Computed values

r²SCAN + Boltzmann transport with a constant mean free path predicts that rock-salt indium monotelluride (r2SCAN-optimized geometry) (remark: not checked against measurements; without dispersion, so weakly bound layers or chains may lie too far apart) has a transverse ordinary magnetoresistance Δρ/ρ0 (three-axis mean, B × mean free path = 100 T·nm) of 0.092 %, a transverse ordinary magnetoresistance Δρ/ρ0 (three-axis mean, B × mean free path = 1000 T·nm) of 4.2 %, an orbital Δρ/ρ (B ∥ I, three-axis average, Bℓ = 100 T nm) of 0.026 % and an orbital Δρ/ρ (B ∥ I, three-axis average, Bℓ = 1000 T nm) of 1.7 %.
r²SCAN with spin–orbit coupling + Boltzmann transport with a constant mean free path predicts that Rh2LiSi2 (space group P4/mbm) (r2SCAN-optimized geometry) (remark: not checked against measurements) has a transverse ordinary magnetoresistance Δρ/ρ0 (three-axis mean, B × mean free path = 100 T·nm) of 2.2 %, a transverse ordinary magnetoresistance Δρ/ρ0 (three-axis mean, B × mean free path = 1000 T·nm) of 48 %, an orbital Δρ/ρ (B ∥ I, three-axis average, Bℓ = 100 T nm) of 0.85 % and an orbital Δρ/ρ (B ∥ I, three-axis average, Bℓ = 1000 T nm) of 17 %.
PBEsol + Boltzmann transport with a constant mean free path gives YPd (space group Cmcm) (r2SCAN structure, axes a < c < b) (remark: not checked against measurements) a transverse ordinary magnetoresistance Δρ/ρ0 (three-axis mean, B × mean free path = 100 T·nm) of 0.63 %, a transverse ordinary magnetoresistance Δρ/ρ0 (three-axis mean, B × mean free path = 1000 T·nm) of 23 %, an orbital Δρ/ρ (B ∥ I, three-axis average, Bℓ = 100 T nm) of 0.32 % and an orbital Δρ/ρ (B ∥ I, three-axis average, Bℓ = 1000 T nm) of 13 %.
HSE06 + Boltzmann transport with a constant mean free path gives LaRh2P2 (space group P4/nmm) (r2SCAN structure) (remark: not checked against measurements) a transverse ordinary magnetoresistance Δρ/ρ0 (three-axis mean, B × mean free path = 100 T·nm) of 1.5 %, a transverse ordinary magnetoresistance Δρ/ρ0 (three-axis mean, B × mean free path = 1000 T·nm) of 39 %, an orbital Δρ/ρ (B ∥ I, three-axis average, Bℓ = 100 T nm) of 1.0 % and an orbital Δρ/ρ (B ∥ I, three-axis average, Bℓ = 1000 T nm) of 19 %.
LAK + Boltzmann transport with a constant mean free path predicts that IrLaAs (space group I41md) (r2SCAN-optimized geometry) (remark: not checked against measurements) has a transverse ordinary magnetoresistance Δρ/ρ0 (three-axis mean, B × mean free path = 100 T·nm) of 1.8 %, a transverse ordinary magnetoresistance Δρ/ρ0 (three-axis mean, B × mean free path = 1000 T·nm) of 45 %, an orbital Δρ/ρ (B ∥ I, three-axis average, Bℓ = 100 T nm) of 0.48 % and an orbital Δρ/ρ (B ∥ I, three-axis average, Bℓ = 1000 T nm) of 9.3 %.
r²SCAN with spin–orbit coupling + Boltzmann transport with a constant mean free path gives Lu2ReC2 (space group Pnma) (r2SCAN structure, axes b < a < c) (remark: not checked against measurements) a transverse ordinary magnetoresistance Δρ/ρ0 (three-axis mean, B × mean free path = 100 T·nm) of 2.0 %, a transverse ordinary magnetoresistance Δρ/ρ0 (three-axis mean, B × mean free path = 1000 T·nm) of 45 %, an orbital Δρ/ρ (B ∥ I, three-axis average, Bℓ = 100 T nm) of 0.45 % and an orbital Δρ/ρ (B ∥ I, three-axis average, Bℓ = 1000 T nm) of 11 %.
HSE06 + Boltzmann transport with a constant mean free path predicts that YRhSn (space group P-62m) (r2SCAN structure) (remark: not checked against measurements) has a transverse ordinary magnetoresistance Δρ/ρ0 (three-axis mean, B × mean free path = 100 T·nm) of 1.5 %, a transverse ordinary magnetoresistance Δρ/ρ0 (three-axis mean, B × mean free path = 1000 T·nm) of 36 %, an orbital Δρ/ρ (B ∥ I, three-axis average, Bℓ = 100 T nm) of 0.56 % and an orbital Δρ/ρ (B ∥ I, three-axis average, Bℓ = 1000 T nm) of 11 %.
PBEsol + Boltzmann transport with a constant mean free path gives A15 PtNb3 (space group Pm-3n) (r2SCAN-optimized geometry) (remark: not checked against measurements; the lattice has imaginary phonons at 295 K in one or more functionals) a transverse ordinary magnetoresistance Δρ/ρ0 (three-axis mean, B × mean free path = 100 T·nm) of 4.2 %, a transverse ordinary magnetoresistance Δρ/ρ0 (three-axis mean, B × mean free path = 1000 T·nm) of 81 %, an orbital Δρ/ρ (B ∥ I, three-axis average, Bℓ = 100 T nm) of 1.6 % and an orbital Δρ/ρ (B ∥ I, three-axis average, Bℓ = 1000 T nm) of 24 %.
HSE06 + Boltzmann transport with a constant mean free path gives BaMo3Se3 (space group P63/m) (r2SCAN structure) (remark: not checked against measurements) a transverse ordinary magnetoresistance Δρ/ρ0 (three-axis mean, B × mean free path = 100 T·nm) of 2.2 %, a transverse ordinary magnetoresistance Δρ/ρ0 (three-axis mean, B × mean free path = 1000 T·nm) of 86 %, an orbital Δρ/ρ (B ∥ I, three-axis average, Bℓ = 100 T nm) of 0.69 % and an orbital Δρ/ρ (B ∥ I, three-axis average, Bℓ = 1000 T nm) of 19 %.
LAK + Boltzmann transport with a constant mean free path gives Cu2LiGe (space group Fm-3m) (r2SCAN-optimized geometry) (remark: not checked against measurements) a transverse ordinary magnetoresistance Δρ/ρ0 (three-axis mean, B × mean free path = 100 T·nm) of 0.66 %, a transverse ordinary magnetoresistance Δρ/ρ0 (three-axis mean, B × mean free path = 1000 T·nm) of 20 %, an orbital Δρ/ρ (B ∥ I, three-axis average, Bℓ = 100 T nm) of 0.42 % and an orbital Δρ/ρ (B ∥ I, three-axis average, Bℓ = 1000 T nm) of 14 %.
r²SCAN with spin–orbit coupling + Boltzmann transport with a constant mean free path gives Ni2HfSi2 (space group I4/mmm) (r2SCAN-optimized geometry) (remark: not checked against measurements) a transverse ordinary magnetoresistance Δρ/ρ0 (three-axis mean, B × mean free path = 100 T·nm) of 0.71 %, a transverse ordinary magnetoresistance Δρ/ρ0 (three-axis mean, B × mean free path = 1000 T·nm) of 25 %, an orbital Δρ/ρ (B ∥ I, three-axis average, Bℓ = 100 T nm) of 0.33 % and an orbital Δρ/ρ (B ∥ I, three-axis average, Bℓ = 1000 T nm) of 16 %.
HSE06 + Boltzmann transport with a constant mean free path gives B2 RuGa (space group Pm-3m) (r2SCAN structure) (remark: not checked against measurements) a transverse ordinary magnetoresistance Δρ/ρ0 (three-axis mean, B × mean free path = 100 T·nm) of 0.42 %, a transverse ordinary magnetoresistance Δρ/ρ0 (three-axis mean, B × mean free path = 1000 T·nm) of 12 %, an orbital Δρ/ρ (B ∥ I, three-axis average, Bℓ = 100 T nm) of 0.10 % and an orbital Δρ/ρ (B ∥ I, three-axis average, Bℓ = 1000 T nm) of 2.0 %.